[r²SCAN+rVV10] rhombohedral Cs4Mg7Ge6Sb10 [No. 161]: magnetic moment per atom = 0.0 μ_B/atom
[HSE06] cubic Ca2C [No. 225]: magnetic moment per atom = 0.0 μ_B/atom
[r²SCAN+rVV10] Ag2ZnSnS4 [Pc]: magnetic moment per atom = 0.0 μ_B/atom
[r²SCAN+rVV10] orthorhombic AlSi4C4N [No. 31]: magnetic moment per atom = 0.0 μ_B/atom